| Compound | Space group | System | Functional | Work function φ [eV] |
|---|---|---|---|---|
| ErIrGe2 | Immm | (103) surface, ending in ErGe2 over 2 Ge | r2SCAN meta-GGA | 4.1 |